Calculated properties

[binary-encounter-Bethe (BEB) theory on Hartree-Fock orbitals with an ωB97M-V threshold] gaseous V(O)H3, name: trihydridooxovanadium (remark: not checked against measurements; Hartree-Fock's electronic state may differ from DFT's): electron collisional ionisation rate coefficient in a Maxwellian plasma with kT_e = 2 eV = 7.7e-17 m³/s, electron collisional ionisation rate coefficient in a Maxwellian plasma with kT_e = 3 eV = 8.5e-16 m³/s, electron collisional ionisation rate coefficient in a Maxwellian plasma with kT_e = 5 eV = 6.7e-15 m³/s, electron collisional ionisation rate coefficient in a Maxwellian plasma with kT_e = 10 eV = 3.9e-14 m³/s
[binary-encounter-Bethe (BEB) theory on Hartree-Fock orbitals with an ωB97M-V threshold] gaseous GeClI2, name: chlorodiiodogermyl radical (remark: not checked against measurements): electron collisional ionisation rate coefficient in a Maxwellian plasma with kT_e = 2 eV = 6.9e-16 m³/s, electron collisional ionisation rate coefficient in a Maxwellian plasma with kT_e = 3 eV = 5.2e-15 m³/s, electron collisional ionisation rate coefficient in a Maxwellian plasma with kT_e = 5 eV = 3.1e-14 m³/s, electron collisional ionisation rate coefficient in a Maxwellian plasma with kT_e = 10 eV = 1.4e-13 m³/s
[binary-encounter-Bethe (BEB) theory on Hartree-Fock orbitals with an ωB97M-V threshold] gaseous SiF3(NiPr2), name: (diisopropylamino)trifluorosilane (remark: not checked against measurements): electron collisional ionisation rate coefficient in a Maxwellian plasma with kT_e = 2 eV = 2.7e-16 m³/s, electron collisional ionisation rate coefficient in a Maxwellian plasma with kT_e = 3 eV = 2.4e-15 m³/s, electron collisional ionisation rate coefficient in a Maxwellian plasma with kT_e = 5 eV = 1.9e-14 m³/s, electron collisional ionisation rate coefficient in a Maxwellian plasma with kT_e = 10 eV = 1.2e-13 m³/s
[binary-encounter-Bethe (BEB) theory on Hartree-Fock orbitals with an ωB97M-V threshold] gaseous Se(CF3)2, name: bis(trifluoromethyl)selenium (remark: not checked against measurements): electron collisional ionisation rate coefficient in a Maxwellian plasma with kT_e = 2 eV = 1.2e-16 m³/s, electron collisional ionisation rate coefficient in a Maxwellian plasma with kT_e = 3 eV = 1.1e-15 m³/s, electron collisional ionisation rate coefficient in a Maxwellian plasma with kT_e = 5 eV = 7.8e-15 m³/s, electron collisional ionisation rate coefficient in a Maxwellian plasma with kT_e = 10 eV = 5e-14 m³/s
[binary-encounter-Bethe (BEB) theory on Hartree-Fock orbitals with an ωB97M-V threshold] gaseous BH(NMe2)2, name: bis(dimethylamino)borane (remark: not checked against measurements): electron collisional ionisation rate coefficient in a Maxwellian plasma with kT_e = 2 eV = 5.5e-16 m³/s, electron collisional ionisation rate coefficient in a Maxwellian plasma with kT_e = 3 eV = 3.6e-15 m³/s, electron collisional ionisation rate coefficient in a Maxwellian plasma with kT_e = 5 eV = 2.2e-14 m³/s, electron collisional ionisation rate coefficient in a Maxwellian plasma with kT_e = 10 eV = 1.1e-13 m³/s
[binary-encounter-Bethe (BEB) theory on Hartree-Fock orbitals with an ωB97M-V threshold] gaseous HfCl3(NCO), name: trichloro(isocyanato)hafnium (remark: not checked against measurements; Hartree-Fock's electronic state may differ from DFT's): electron collisional ionisation rate coefficient in a Maxwellian plasma with kT_e = 2 eV = 1.7e-16 m³/s, electron collisional ionisation rate coefficient in a Maxwellian plasma with kT_e = 3 eV = 2e-15 m³/s, electron collisional ionisation rate coefficient in a Maxwellian plasma with kT_e = 5 eV = 1.6e-14 m³/s, electron collisional ionisation rate coefficient in a Maxwellian plasma with kT_e = 10 eV = 9.8e-14 m³/s
[binary-encounter-Bethe (BEB) theory on Hartree-Fock orbitals with an ωB97M-V threshold] gaseous RhCp(thf), name: (cyclopentadienyl)(tetrahydrofuran)rhodium (remark: not checked against measurements; Hartree-Fock's electronic state may differ from DFT's): electron collisional ionisation rate coefficient in a Maxwellian plasma with kT_e = 2 eV = 2.1e-15 m³/s, electron collisional ionisation rate coefficient in a Maxwellian plasma with kT_e = 3 eV = 1e-14 m³/s, electron collisional ionisation rate coefficient in a Maxwellian plasma with kT_e = 5 eV = 4.8e-14 m³/s, electron collisional ionisation rate coefficient in a Maxwellian plasma with kT_e = 10 eV = 2.1e-13 m³/s
[binary-encounter-Bethe (BEB) theory on Hartree-Fock orbitals with an ωB97M-V threshold] gaseous SnH3Br, name: bromotrihydridotin (remark: not checked against measurements): electron collisional ionisation rate coefficient in a Maxwellian plasma with kT_e = 2 eV = 3.2e-16 m³/s, electron collisional ionisation rate coefficient in a Maxwellian plasma with kT_e = 3 eV = 2.6e-15 m³/s, electron collisional ionisation rate coefficient in a Maxwellian plasma with kT_e = 5 eV = 1.7e-14 m³/s, electron collisional ionisation rate coefficient in a Maxwellian plasma with kT_e = 10 eV = 7.8e-14 m³/s
[binary-encounter-Bethe (BEB) theory on Hartree-Fock orbitals with an ωB97M-V threshold] gaseous SiF(OH), name: fluoro(hydroxo)silicon (remark: not checked against measurements): electron collisional ionisation rate coefficient in a Maxwellian plasma with kT_e = 2 eV = 1.1e-16 m³/s, electron collisional ionisation rate coefficient in a Maxwellian plasma with kT_e = 3 eV = 8.9e-16 m³/s, electron collisional ionisation rate coefficient in a Maxwellian plasma with kT_e = 5 eV = 6e-15 m³/s, electron collisional ionisation rate coefficient in a Maxwellian plasma with kT_e = 10 eV = 3.3e-14 m³/s
[binary-encounter-Bethe (BEB) theory on Hartree-Fock orbitals with an ωB97M-V threshold] gaseous HfH(NMe2), name: (dimethylamido)hydridohafnium (remark: not checked against measurements; Hartree-Fock's electronic state may differ from DFT's; the spin-orbit correction may lower a closed shell slightly too much): electron collisional ionisation rate coefficient in a Maxwellian plasma with kT_e = 2 eV = 2e-15 m³/s, electron collisional ionisation rate coefficient in a Maxwellian plasma with kT_e = 3 eV = 8.6e-15 m³/s, electron collisional ionisation rate coefficient in a Maxwellian plasma with kT_e = 5 eV = 3.4e-14 m³/s, electron collisional ionisation rate coefficient in a Maxwellian plasma with kT_e = 10 eV = 1.3e-13 m³/s
[binary-encounter-Bethe (BEB) theory on Hartree-Fock orbitals with an ωB97M-V threshold] gaseous HfF4(NCMe), name: (acetonitrile)tetrafluorohafnium (remark: not checked against measurements; its ionization threshold is unsure; Hartree-Fock's electronic state may differ from DFT's): electron collisional ionisation rate coefficient in a Maxwellian plasma with kT_e = 2 eV = 3.7e-17 m³/s, electron collisional ionisation rate coefficient in a Maxwellian plasma with kT_e = 3 eV = 6e-16 m³/s, electron collisional ionisation rate coefficient in a Maxwellian plasma with kT_e = 5 eV = 6.7e-15 m³/s, electron collisional ionisation rate coefficient in a Maxwellian plasma with kT_e = 10 eV = 5.3e-14 m³/s
[binary-encounter-Bethe (BEB) theory on Hartree-Fock orbitals with an ωB97M-V threshold] gaseous PhNMe2, name: N,N-dimethylaniline (remark: not checked against measurements): electron collisional ionisation rate coefficient in a Maxwellian plasma with kT_e = 2 eV = 1e-15 m³/s, electron collisional ionisation rate coefficient in a Maxwellian plasma with kT_e = 3 eV = 5.9e-15 m³/s, electron collisional ionisation rate coefficient in a Maxwellian plasma with kT_e = 5 eV = 3.1e-14 m³/s, electron collisional ionisation rate coefficient in a Maxwellian plasma with kT_e = 10 eV = 1.4e-13 m³/s
[binary-encounter-Bethe (BEB) theory on Hartree-Fock orbitals with an ωB97M-V threshold] gaseous GeH3(vinyl), name: vinylgermane (remark: not checked against measurements): electron collisional ionisation rate coefficient in a Maxwellian plasma with kT_e = 2 eV = 2.1e-16 m³/s, electron collisional ionisation rate coefficient in a Maxwellian plasma with kT_e = 3 eV = 1.9e-15 m³/s, electron collisional ionisation rate coefficient in a Maxwellian plasma with kT_e = 5 eV = 1.3e-14 m³/s, electron collisional ionisation rate coefficient in a Maxwellian plasma with kT_e = 10 eV = 6.7e-14 m³/s
[binary-encounter-Bethe (BEB) theory on Hartree-Fock orbitals with an ωB97M-V threshold] gaseous ZnEt2, name: diethylzinc (DEZ) (remark: not checked against measurements): electron collisional ionisation rate coefficient in a Maxwellian plasma with kT_e = 2 eV = 4.2e-16 m³/s, electron collisional ionisation rate coefficient in a Maxwellian plasma with kT_e = 3 eV = 3.1e-15 m³/s, electron collisional ionisation rate coefficient in a Maxwellian plasma with kT_e = 5 eV = 1.9e-14 m³/s, electron collisional ionisation rate coefficient in a Maxwellian plasma with kT_e = 10 eV = 9.9e-14 m³/s
[binary-encounter-Bethe (BEB) theory on Hartree-Fock orbitals with an ωB97M-V threshold] gaseous NiBr2, name: nickel dibromide (remark: not checked against measurements; Hartree-Fock's electronic state may differ from DFT's): electron collisional ionisation rate coefficient in a Maxwellian plasma with kT_e = 2 eV = 2.7e-16 m³/s, electron collisional ionisation rate coefficient in a Maxwellian plasma with kT_e = 3 eV = 2.5e-15 m³/s, electron collisional ionisation rate coefficient in a Maxwellian plasma with kT_e = 5 eV = 1.6e-14 m³/s, electron collisional ionisation rate coefficient in a Maxwellian plasma with kT_e = 10 eV = 8.1e-14 m³/s
[binary-encounter-Bethe (BEB) theory on Hartree-Fock orbitals with an ωB97M-V threshold] gaseous Mo(SiMe3)F5, name: pentafluoro(trimethylsilyl)molybdenum (remark: not checked against measurements; Hartree-Fock's electronic state may differ from DFT's): electron collisional ionisation rate coefficient in a Maxwellian plasma with kT_e = 2 eV = 1.5e-16 m³/s, electron collisional ionisation rate coefficient in a Maxwellian plasma with kT_e = 3 eV = 1.6e-15 m³/s, electron collisional ionisation rate coefficient in a Maxwellian plasma with kT_e = 5 eV = 1.3e-14 m³/s, electron collisional ionisation rate coefficient in a Maxwellian plasma with kT_e = 10 eV = 9.2e-14 m³/s
[binary-encounter-Bethe (BEB) theory on Hartree-Fock orbitals with an ωB97M-V threshold] gaseous IrF2(OH), name: difluoro(hydroxo)iridium (remark: not checked against measurements; Hartree-Fock's electronic state may differ from DFT's): electron collisional ionisation rate coefficient in a Maxwellian plasma with kT_e = 2 eV = 6.1e-17 m³/s, electron collisional ionisation rate coefficient in a Maxwellian plasma with kT_e = 3 eV = 6.7e-16 m³/s, electron collisional ionisation rate coefficient in a Maxwellian plasma with kT_e = 5 eV = 5.8e-15 m³/s, electron collisional ionisation rate coefficient in a Maxwellian plasma with kT_e = 10 eV = 4e-14 m³/s
[binary-encounter-Bethe (BEB) theory on Hartree-Fock orbitals with an ωB97M-V threshold] gaseous Pd(CO), name: carbonylpalladium (remark: not checked against measurements; Hartree-Fock's electronic state may differ from DFT's): electron collisional ionisation rate coefficient in a Maxwellian plasma with kT_e = 2 eV = 3.6e-16 m³/s, electron collisional ionisation rate coefficient in a Maxwellian plasma with kT_e = 3 eV = 2.4e-15 m³/s, electron collisional ionisation rate coefficient in a Maxwellian plasma with kT_e = 5 eV = 1.4e-14 m³/s, electron collisional ionisation rate coefficient in a Maxwellian plasma with kT_e = 10 eV = 6.3e-14 m³/s
[binary-encounter-Bethe (BEB) theory on Hartree-Fock orbitals with an ωB97M-V threshold] gaseous GaCl2(dmae), name: dichloro(2-dimethylaminoethoxo)gallium (remark: not checked against measurements): electron collisional ionisation rate coefficient in a Maxwellian plasma with kT_e = 2 eV = 3.2e-16 m³/s, electron collisional ionisation rate coefficient in a Maxwellian plasma with kT_e = 3 eV = 3.1e-15 m³/s, electron collisional ionisation rate coefficient in a Maxwellian plasma with kT_e = 5 eV = 2.3e-14 m³/s, electron collisional ionisation rate coefficient in a Maxwellian plasma with kT_e = 10 eV = 1.3e-13 m³/s
[binary-encounter-Bethe (BEB) theory on Hartree-Fock orbitals with an ωB97M-V threshold] gaseous Zn(NH2)2, name: diamidozinc (remark: not checked against measurements): electron collisional ionisation rate coefficient in a Maxwellian plasma with kT_e = 2 eV = 2.6e-16 m³/s, electron collisional ionisation rate coefficient in a Maxwellian plasma with kT_e = 3 eV = 1.9e-15 m³/s, electron collisional ionisation rate coefficient in a Maxwellian plasma with kT_e = 5 eV = 1.1e-14 m³/s, electron collisional ionisation rate coefficient in a Maxwellian plasma with kT_e = 10 eV = 5.4e-14 m³/s
[binary-encounter-Bethe (BEB) theory on Hartree-Fock orbitals with an ωB97M-V threshold] gaseous AlMe(NEt2), name: (diethylamido)(methyl)aluminium (remark: not checked against measurements): electron collisional ionisation rate coefficient in a Maxwellian plasma with kT_e = 2 eV = 1e-15 m³/s, electron collisional ionisation rate coefficient in a Maxwellian plasma with kT_e = 3 eV = 5.8e-15 m³/s, electron collisional ionisation rate coefficient in a Maxwellian plasma with kT_e = 5 eV = 3e-14 m³/s, electron collisional ionisation rate coefficient in a Maxwellian plasma with kT_e = 10 eV = 1.4e-13 m³/s
[binary-encounter-Bethe (BEB) theory on Hartree-Fock orbitals with an ωB97M-V threshold] gaseous InMe(OtBu), name: (tert-butoxo)(methyl)indium (remark: not checked against measurements): electron collisional ionisation rate coefficient in a Maxwellian plasma with kT_e = 2 eV = 6.4e-16 m³/s, electron collisional ionisation rate coefficient in a Maxwellian plasma with kT_e = 3 eV = 4.2e-15 m³/s, electron collisional ionisation rate coefficient in a Maxwellian plasma with kT_e = 5 eV = 2.5e-14 m³/s, electron collisional ionisation rate coefficient in a Maxwellian plasma with kT_e = 10 eV = 1.3e-13 m³/s
[binary-encounter-Bethe (BEB) theory on Hartree-Fock orbitals with an ωB97M-V threshold] gaseous SiF3I, name: trifluoroiodosilane (remark: not checked against measurements): electron collisional ionisation rate coefficient in a Maxwellian plasma with kT_e = 2 eV = 2.2e-16 m³/s, electron collisional ionisation rate coefficient in a Maxwellian plasma with kT_e = 3 eV = 1.8e-15 m³/s, electron collisional ionisation rate coefficient in a Maxwellian plasma with kT_e = 5 eV = 1.2e-14 m³/s, electron collisional ionisation rate coefficient in a Maxwellian plasma with kT_e = 10 eV = 6e-14 m³/s
[binary-encounter-Bethe (BEB) theory on Hartree-Fock orbitals with an ωB97M-V threshold] gaseous Hf(NMe2)2(OEt), name: bis(dimethylamido)(ethoxo)hafnium (remark: not checked against measurements; Hartree-Fock's electronic state may differ from DFT's): electron collisional ionisation rate coefficient in a Maxwellian plasma with kT_e = 2 eV = 2.1e-15 m³/s, electron collisional ionisation rate coefficient in a Maxwellian plasma with kT_e = 3 eV = 9.4e-15 m³/s, electron collisional ionisation rate coefficient in a Maxwellian plasma with kT_e = 5 eV = 4.4e-14 m³/s, electron collisional ionisation rate coefficient in a Maxwellian plasma with kT_e = 10 eV = 2e-13 m³/s
[binary-encounter-Bethe (BEB) theory on Hartree-Fock orbitals with an ωB97M-V threshold] gaseous PMe, name: methylphosphorus (remark: not checked against measurements): electron collisional ionisation rate coefficient in a Maxwellian plasma with kT_e = 2 eV = 4e-16 m³/s, electron collisional ionisation rate coefficient in a Maxwellian plasma with kT_e = 3 eV = 2.5e-15 m³/s, electron collisional ionisation rate coefficient in a Maxwellian plasma with kT_e = 5 eV = 1.3e-14 m³/s, electron collisional ionisation rate coefficient in a Maxwellian plasma with kT_e = 10 eV = 5.8e-14 m³/s
[binary-encounter-Bethe (BEB) theory on Hartree-Fock orbitals with an ωB97M-V threshold] gaseous Ru(allyl)Br(CO)2, name: (allyl)bromodicarbonylruthenium (remark: not checked against measurements; Hartree-Fock's electronic state may differ from DFT's): electron collisional ionisation rate coefficient in a Maxwellian plasma with kT_e = 2 eV = 7.6e-16 m³/s, electron collisional ionisation rate coefficient in a Maxwellian plasma with kT_e = 3 eV = 5.1e-15 m³/s, electron collisional ionisation rate coefficient in a Maxwellian plasma with kT_e = 5 eV = 2.9e-14 m³/s, electron collisional ionisation rate coefficient in a Maxwellian plasma with kT_e = 10 eV = 1.4e-13 m³/s
[binary-encounter-Bethe (BEB) theory on Hartree-Fock orbitals with an ωB97M-V threshold] gaseous FeH2, name: iron dihydride (remark: not checked against measurements; Hartree-Fock's electronic state may differ from DFT's): electron collisional ionisation rate coefficient in a Maxwellian plasma with kT_e = 2 eV = 1.7e-16 m³/s, electron collisional ionisation rate coefficient in a Maxwellian plasma with kT_e = 3 eV = 1.4e-15 m³/s, electron collisional ionisation rate coefficient in a Maxwellian plasma with kT_e = 5 eV = 8.1e-15 m³/s, electron collisional ionisation rate coefficient in a Maxwellian plasma with kT_e = 10 eV = 3.7e-14 m³/s
[binary-encounter-Bethe (BEB) theory on Hartree-Fock orbitals with an ωB97M-V threshold] gaseous Hf(OMe)2, name: dimethoxohafnium (remark: not checked against measurements; Hartree-Fock's electronic state may differ from DFT's): electron collisional ionisation rate coefficient in a Maxwellian plasma with kT_e = 2 eV = 1.7e-15 m³/s, electron collisional ionisation rate coefficient in a Maxwellian plasma with kT_e = 3 eV = 7.4e-15 m³/s, electron collisional ionisation rate coefficient in a Maxwellian plasma with kT_e = 5 eV = 3e-14 m³/s, electron collisional ionisation rate coefficient in a Maxwellian plasma with kT_e = 10 eV = 1.1e-13 m³/s
[binary-encounter-Bethe (BEB) theory on Hartree-Fock orbitals with an ωB97M-V threshold] gaseous CuCp(CNMe), name: (cyclopentadienyl)(methyl isocyanide)copper (remark: not checked against measurements; Hartree-Fock's electronic state may differ from DFT's): electron collisional ionisation rate coefficient in a Maxwellian plasma with kT_e = 2 eV = 1.5e-15 m³/s, electron collisional ionisation rate coefficient in a Maxwellian plasma with kT_e = 3 eV = 7.1e-15 m³/s, electron collisional ionisation rate coefficient in a Maxwellian plasma with kT_e = 5 eV = 3.2e-14 m³/s, electron collisional ionisation rate coefficient in a Maxwellian plasma with kT_e = 10 eV = 1.4e-13 m³/s
[binary-encounter-Bethe (BEB) theory on Hartree-Fock orbitals with an ωB97M-V threshold] gaseous MnO(OH)2, name: dihydroxooxomanganese (remark: not checked against measurements; its ionization threshold is unsure; Hartree-Fock's electronic state may differ from DFT's): electron collisional ionisation rate coefficient in a Maxwellian plasma with kT_e = 2 eV = 5.9e-17 m³/s, electron collisional ionisation rate coefficient in a Maxwellian plasma with kT_e = 3 eV = 6.6e-16 m³/s, electron collisional ionisation rate coefficient in a Maxwellian plasma with kT_e = 5 eV = 5.6e-15 m³/s, electron collisional ionisation rate coefficient in a Maxwellian plasma with kT_e = 10 eV = 3.7e-14 m³/s
[binary-encounter-Bethe (BEB) theory on Hartree-Fock orbitals with an ωB97M-V threshold] gaseous ClF5, name: chlorine pentafluoride (remark: not checked against measurements): electron collisional ionisation rate coefficient in a Maxwellian plasma with kT_e = 2 eV = 1.1e-17 m³/s, electron collisional ionisation rate coefficient in a Maxwellian plasma with kT_e = 3 eV = 1.8e-16 m³/s, electron collisional ionisation rate coefficient in a Maxwellian plasma with kT_e = 5 eV = 2.4e-15 m³/s, electron collisional ionisation rate coefficient in a Maxwellian plasma with kT_e = 10 eV = 2.3e-14 m³/s
[binary-encounter-Bethe (BEB) theory on Hartree-Fock orbitals with an ωB97M-V threshold] gaseous IrS2, name: iridium disulfide (remark: not checked against measurements; Hartree-Fock's electronic state may differ from DFT's; spin-contaminated): electron collisional ionisation rate coefficient in a Maxwellian plasma with kT_e = 2 eV = 4.2e-16 m³/s, electron collisional ionisation rate coefficient in a Maxwellian plasma with kT_e = 3 eV = 3.2e-15 m³/s, electron collisional ionisation rate coefficient in a Maxwellian plasma with kT_e = 5 eV = 1.9e-14 m³/s, electron collisional ionisation rate coefficient in a Maxwellian plasma with kT_e = 10 eV = 9.3e-14 m³/s